DFT results

compound & system & theory & remark & lowest formation energy plus long-range migration barrier (charge +1) [eV] \\
\hline
hydrogen interstitial defect in amorphous In-Ga-Zn oxide of metal composition In:Ga:Zn = 5:1:3 & 168-atom cell, configuration 1, Fermi energy at the conduction band edge, ½H$_{2}$ reference & HISS & a learned potential made the glass; the activation energy is too high, to judge by measurements & 0.46 \\